| formula | space group | system | method | minimum Mo-Cu distance [Å] | Mo off-site displacement [Å] |
|---|---|---|---|---|---|
| copper | Fm-3m | Al_Cu–Mo_Cu defect pair, 108-site supercell, pair separation 2.64 Å, lattice-site separation 2.53 Å, 4 common host neighbors | DFT (r2SCAN) | 2.55 | 0.04 |